Calculated properties

Crystal	Space group	System	Method	Result	observed
Cs2MoI3Br3	#164	-1% isotropic strain within the (0001) plane	r²SCAN	a 7.833 Å; lattice parameter c 13.14 Å; crystallographic density Dx 4.673 g/cm^3; nearest-neighbor distance averaged over all atoms 2.928 Å; min. I–1NN distance 2.762 Å; d_max from I to its first coordination shell 2.762 Å	-
L12 Fe3Ga	-	-1.5% strain applied along the [111] axis	PET-OMat-S (machine-learned potential)	strain-induced change in total energy 2.286 meV/atom; uniaxial tensile stress (negative in compression) -4.102 GPa	-
PbGe3C2	#156	-	r²SCAN	formation energy from the elements 0.78 eV per atom	-
cinnabar-type CdTe	-	-	HSE06	calculated band gap Eg 1.00 eV	CdTe (phase not stated): band gap 1.5 eV (unstressed)